r2SCAN+rVV10//rev-vdW-DF2 run on reaction N2H4* → 2 NH2* on Ru(0001) precovered with 1.9 chd per nm², 1.59 nm² cell, chd: 1,3-cyclohexadiene (remark: not checked against measurements) finished: reaction energy (each species adsorbed separately) = -2.01 eV
HSE06-D3(BJ)//r2SCAN+rVV10 run on amorphous SiO2 with 2.1 OSiMe3 and 2.1 OH per nm², etch step (*O)3Si(OH) + HF(g) + NH3(g) → (*O)2SiF(OH) + *OH + NH3(g) (HF breaking the Si-O back bond, with NH3 as the proton's relay), at the Si that starts bonded to O at 1.60, O at 1.61, O at 1.62 and O at 1.65 Å, whose 1.61 Å bond breaks, 1.45 nm² cell (remark: not checked against measurements; one patch of a glass that a learned potential made; one site of one small amorphous model) finished: reaction energy (from the separated reactants to the separated products) = 0.86 eV, reaction energy (from the separated reactants to the separated products, at the best site found) = -0.87 eV, reaction energy (from the separated reactants to the adsorbed products, before desorption) = 0.27 eV
r2SCAN+rVV10 run on clean Ta(110), reaction Si2H6 → SiH3* + SiH3* (dissociative adsorption), slab model with a 1.23 nm² lateral cell (remark: not checked against measurements; other bonds change too) finished: reaction energy (from the separated reactants to the product) = -5.77 eV
RPBE//rev-vdW-DF2 run on the reaction C2* → 2 C* on Si/Ti-terminated Ti5Si3(0001) (remark: not checked against measurements; the program warned about an electronic state; an adsorbed atom has sunk below the surface) finished: reaction energy (each species adsorbed separately) = -3.43 eV
r2SCAN+rVV10 run on bare W(110), reaction NMe2* + H* → HNMe2 (ligand's removal by adsorbed hydrogen; following HNMe2 → NMe2* + H*), 1.13 nm² cell (remark: not checked against measurements) finished: reaction energy (to the separated products) = 2.45 eV, reaction energy (to the adsorbed products, before desorption) = 0.88 eV, desorption energy of the gaseous product = 1.56 eV
RPBE//rev-vdW-DF2 run on Co(CH2CHCH2)(CO)3(a) → Co(CO)3(a) + CH2CHCH2(a), CoSi2(110), Co/Si termination (remark: this method puts whole depositions too far uphill; an adsorbed state has a lower form, perhaps behind a barrier) finished: reaction energy (each species adsorbed separately) = -2.06 eV
r2SCAN+rVV10 run on otherwise unpassivated Ge(001)-(2×1), reaction Si2H5* → SiH2* + SiH3* (decomposition of an adsorbed fragment; the group's SiH3 moves to a surface Ge atom that is three or more bonds from its site, and its Si atom bonds to a surface Ge atom that is two bonds from its site) at the two atoms of one dimer (Ge-Si2H5 and Ge-H), slab model with a 2.56 nm² lateral cell (remark: not checked against measurements; the reference surface relaxed to a lower form) finished: reaction energy (to the product, at the best site found) = -0.40 eV
r2SCAN+rVV10//rev-vdW-DF2 run on surface reaction CHC(O)CCHCO_ads → CHC(O)CCHC_ads + O_ads on single-crystal Ir(100) (remark: not checked against measurements) finished: reaction energy (each species adsorbed separately) = -0.01 eV